First-principles data

Calculations on CdNiCl4 (C2/m) with HSE yield a maximum absolute site-projected moment within Ni spheres of 1.70 μB.

Calculations on Cs<sub>2</sub>Sn<sub>2</sub>Se<sub>3</sub> (P-1) with r²SCAN+rVV10 yield a cell volume per atom of 38 Å^3/atom.

With r²SCAN, we obtain for Pd<sub>2</sub>CuGe (Cmcm) an abs(C<sub>Q</sub>) for Cu of 12.8 MHz, a highest-frequency Cu NQR line of 6.58 MHz, a zz component of the Ge electric-field-gradient tensor in its principal axis system of 8.95 ×10²¹ V/m², an EFG asymmetry parameter η at the Ge site of 0.03, an abs(C<sub>Q</sub>) for Ge of 42.4 MHz and a highest-frequency Ge NQR line of 7.07 MHz.

With r²SCAN, we obtain for Sc6PoO12 (R-3) an average partial charge on scandium by Bader partitioning of 2.12 e, an average partial charge on polonium by Bader partitioning of 3.06 e and an average partial charge on oxygen by Bader partitioning of -1.31 e.

Calculations on NaTl2CeI6 (R3) with r²SCAN+U shifted to the HSE06 gap yield an ordinary refractive index at 589 nm of 1.96 and a RI at 589 nm (along c) of 1.94.

Calculations on Ta<sub>6</sub>O<sub>13</sub> (C2/m) with r²SCAN yield an electronic density of states at the Fermi level N(E<sub>F</sub>) of 0.31 per eV per atom.

Calculations on MgHfZnGa (Pmmm) with r²SCAN yield a NN Hf–Ga separation of 2.84 Å and a NN Mg–Zn separation of 2.84 Å.

Calculations on KAg2NpCl8 (P-1) with r²SCAN+U yield a zz component of the K electric-field-gradient tensor in its principal axis system of 1.20 ×10²¹ V/m², an EFG asymmetry parameter η at the K site of 0.03, an abs(C<sub>Q</sub>) for K of 1.76 MHz, a highest-frequency K NQR line of 0.879 MHz, a zz component of the Ag electric-field-gradient tensor in its principal axis system of 2.37 ×10²¹ V/m² and an EFG asymmetry parameter η at the Ag site of 0.58.

With r²SCAN, we obtain for BaSr<sub>2</sub>CaAu (P4/mmm) an interband contribution to ε<sub>2</sub> at 0.5 eV of 44, an interband contribution to ε<sub>2</sub> at 0.75 eV of 43, an interband contribution to ε<sub>2</sub> at 1 eV of 25, an interband contribution to ε<sub>2</sub> at 1.25 eV of 16, an interband contribution to ε<sub>2</sub> at 1.5 eV of 12 and an interband contribution to ε<sub>2</sub> at 2 eV of 8.8.

Calculations on C16H14CoN8 (P21/c) with r²SCAN+rVV10 shifted to the HSE06 gap yield a threshold energy for direct absorption of 1 per micrometer of 3.88 eV, a calculated offset of the absorption onset above the band gap of 0.24 eV, a threshold energy for direct absorption of 10 per micrometer of 5.29 eV, an α at 589 nm (direct transitions only) of 0.00 per μm and an ideal solar cell efficiency η (thickness L = 0.5 μm, direct absorption) of 0.1 %.

Calculations on HfAg<sub>3</sub>Zn<sub>12</sub> (P4/mmm) with r²SCAN yield a plasma frequency of 5.74 eV, a r.m.s. Fermi speed of 9.23 ×10⁵ m/s, a ρ<sub>0λ</sub> product of 14.5 ×10⁻¹⁶ Ω m², a minimum plasma energy ħω_p of 3.43 eV, a maximum plasma frequency of 6.59 eV and a ρλ product along the best axis of 11.2 ×10⁻¹⁶ Ω m².

Calculations on C20H20Cl2CoN4O10 (P-1) with r²SCAN+rVV10 yield a formation enthalpy of -0.2 eV per atom.

With r²SCAN, we obtain for BaAg (Cmcm) an average Bader volume of Ba of 34.1 Å³ and an average Bader volume of Ag of 38.8 Å³.

Calculations on CsNdGeI<sub>6</sub> (P312) with r²SCAN+rVV10 (remark: 4f levels left out) yield a ΔE<sub>hull</sub> of 63 meV atom⁻¹, a theoretical density of 4.24 g/cm^3 and a formation enthalpy with spin-orbit coupling of -1.176 eV per atom.

With r²SCAN+SOC, we obtain for C<sub>10</sub>H<sub>18</sub>CaO<sub>5</sub> (P-1) an E<sub>g</sub> (r2SCAN+SOC) of 5.69 eV.

Calculations on Pd<sub>7</sub>CuP<sub>2</sub> (I4/mmm) with r²SCAN yield a product of resistivity and electron mean free path along the least favourable axis of 14.5 ×10⁻¹⁶ Ω m².